| Formula | Symmetry | Case | Functional | Average volume per atom [Å3/atom] |
|---|---|---|---|---|
| Na2YInO4 | P2/m | - | r2SCAN+D3(BJ) | 13 |
| B20 cobalt monosilicide | P2_13 | -1.5% axial strain in the [111] direction | r²SCAN | 10 |